DFT results

According to HSE06, Co5AgCu (space group I4mm) has a calculated band-gap energy of 0.00 eV.

At the PET-OMat-S (machine-learned potential) level, GaMn2NRu (space group P4/mmm) shows a bulk modulus of 166 GPa.

At the PET-OMAD-S+D3(BJ) (machine-learned potential) level, Be3ZnTe3S (space group Imm2) (Cm order with 42% unlike pairs) shows a formation enthalpy of -0.42 eV per atom.

According to RPA@r2SCAN, AsKLiTl (space group R3m) has a formation enthalpy of -0.46 eV per atom.

According to HSE06, F12HfPb2Zr (space group C222) has a density ρ of 6.670 g/cc, a mean nearest-neighbor separation of 2.122 Å, an a-axis lattice constant of 7.539 Å, a b-axis lattice constant of 11.14 Å, a lattice parameter c of 5.407 Å and an average distance from the Pb site to its 10 nearest neighbors of 2.700 Å.

According to PBEsol+SOC, Co3Ni (space group P-6m2) (-0.5% biaxial strain in the (0001) plane) has a magnetic moment of 1.38 μB per atom.

According to PBEsol, Al3In2P4Sb (space group Imm2) has a Voigt–Reuss–Hill shear modulus of 36.06 GPa, a VRH-averaged elastic modulus E of 92.43 GPa, a ν_VRH of 0.282, a theoretical Vickers hardness (Hv, empirical model) of 5.444 GPa and a longitudinal wave speed cL in a polycrystal of 5.547 km s⁻¹.

According to r2SCAN+D4, CH4N2Se (space group P-421m) (+2% biaxial strain in the (001) plane) (remark: doubtful: the result may have an error that comes from the set-up or the analysis) has a me* of 2.06 m0.